Calculations on Cu$_{3}$AgCl$_{4}$ (P$\bar{4}$3m) with DFT (LDA) yield a hole mass (harmonic mean over directions) of 0.802 m_e.